{"compound": "cubic ScPd4Au", "space_group": "F-43m, cubic", "method": "DFT-PBEsol", "D(E) averaged from about 0.2 eV below to about 0.2 eV above E_F [states/eV per atom]": 0.608, "shear modulus (VRH average) [GPa]": 68.04, "E_VRH [GPa]": 179.9, "elastic stiffness coefficient c11 [GPa]": 242.4, "elastic stiffness coefficient c12 [GPa]": 131.9, "elastic stiffness coefficient c44 [GPa]": 78.18}